Simulation summary

rhombohedral NaAu₂AlF₆ in R3̄ by DFT-HSE06 → electron effective mass m* 0.53 m_e
monoclinic Zn₆SSe₂Te₃ in Pm by r2SCAN+D4 → electron effective mass m* 0.14 m_e